First-principles data

We ran DFT (r2SCAN) on rhombohedral Lu2CoNi3 (R-3m, rhombohedral) and found that its ΔEf is -0.38 eV/atom.